RuCoAl2 (Fm-3m), Cu substituting for Ru, 1 in 8 by DFT-PBE → DOS near E_F (about ±0.4 eV) 0.424 states/eV per atom
RhAl3 (Pm-3m), Ga_Al defect, 1-in-24 replacement by DFT-PBEsol → DOS near E_F (about ±0.4 eV) 0.315 states/eV per atom
Ta2ZnS4 (P-3m1) by PBE+D3(BJ) (remark: doubtful) → DOS near E_F (about ±0.4 eV) 0.176 states/eV per atom
TaW3S8, two-dimensional crystal by DFT-PBE → DOS near E_F (about ±0.4 eV) 0.290 states/eV per atom
ScGeSbTe4 (R3m), neutral V_Te defect (next to 3 Sb and 3 Sc), 28 atoms/cell by rVV10 (remark: doubtful) → DOS near E_F (about ±0.4 eV) 0.299 states/eV per atom
pyrite-type PtBi2 by DFT-PBEsol (remark: doubtful) → DOS near E_F (about ±0.4 eV) 0.354 states/eV per atom
Hf3Zr2N5 (R-3m), O_N defect (next to 6 Hf), 20% O-doped by DFT-PBE → DOS near E_F (about ±0.4 eV) 0.343 states/eV per atom
Ge3Si2C (P3m1) by DFT-r2SCAN → DOS near E_F (about ±0.4 eV) 0.078 states/eV per atom
ZrTiC2 (R-3m), neutral V_Ti defect, 28 atoms/cell by DFT-PBE → DOS near E_F (about ±0.4 eV) 0.292 states/eV per atom
C15 ZrV2 by LAK → DOS near E_F (about ±0.4 eV) 2.019 states/eV per atom
Pt (Fm-3m) by DFT-r2SCAN → DOS near E_F (about ±0.4 eV) 1.403 states/eV per atom
Si4Ge3C (P-43m), neutral V_C defect, 32 atoms/cell by PW91 → DOS near E_F (about ±0.4 eV) 0.219 states/eV per atom
TaSiCSn (Pmm2), neutral Si_C defect, 32 atoms/cell by DFT-PBEsol → DOS near E_F (about ±0.4 eV) 0.363 states/eV per atom
WMoTe4 (P21/m), neutral O_i defect, 24 atoms/cell by DFT-r2SCAN → DOS near E_F (about ±0.4 eV) 0.359 states/eV per atom
CuNi11Al4 (Pm-3m) by DFT-PBE → DOS near E_F (about ±0.4 eV) 0.840 states/eV per atom, ΔE_mix vs. Fm-3m Cu3Al and Fm-3m Ni3Al -16.25 meV per atom
GaTa4Se8 (F-43m), neutral Ga-on-Se antisite (3-fold site), 26-atom cell by DFT-PBEsol → DOS near E_F (about ±0.4 eV) 0.389 states/eV per atom
LiZn3 (P63/mmc), Ag_Zn defect, 5.56% Ag-doped by DFT-PBEsol (remark: doubtful: the k-mesh, or the interpolation on it, may be too coarse) → DOS near E_F (about ±0.4 eV) 0.230 states/eV per atom
NbSiAs (P4/nmm), Al_As defect, 1-in-8 replacement by DFT-PBEsol → DOS near E_F (about ±0.4 eV) 0.258 states/eV per atom
SnGe (P3m1), In_Sn defect (site 2 of 3), 1-in-12 replacement by DFT-r2SCAN → DOS near E_F (about ±0.4 eV) 0.125 states/eV per atom
Ag2AuIn (F222) by PBE+D3(BJ) → DOS near E_F (about ±0.4 eV) 0.287 states/eV per atom
S phase (MgCuAl2) by r2SCAN+rVV10 → DOS near E_F (about ±0.4 eV) 0.256 states/eV per atom
TaMoS3Se (P3m1) by LDA (VWN) (remark: doubtful) → DOS near E_F (about ±0.4 eV) 0.350 states/eV per atom
Ta2AsP (Imm2) by DFT (LDA) → DOS near E_F (about ±0.4 eV) 0.192 states/eV per atom
NiSbS (P213), Cu_Ni defect, 1-in-8 replacement by DFT-r2SCAN → DOS near E_F (about ±0.4 eV) 0.385 states/eV per atom